Task: estimate the r2SCAN meta-GGA result for monoclinic Ga3GeCN3 (space group Pm) (under 1.5 GPa).
Answer: low-frequency dielectric constant 10.2

Q: What does r2SCAN+D3(BJ) give for Cs2NaGaH6 (space group Fm-3m) (on the lattice of Cs2NaInH6) (remark: without LO-TO splitting)?
A: The maximum zone-center phonon frequency (no LO-TO splitting) is 1345 1/cm.

Q: What does AM05 give for orthorhombic NbPtAl2 (space group Cmmm)?
A: The calculated bandgap is 0.00 eV.

Task: estimate the r2SCAN+rVV10 result for Zr3TiS8 (space group R-3m).
Answer: calculated minimum vertical band gap 0.815 eV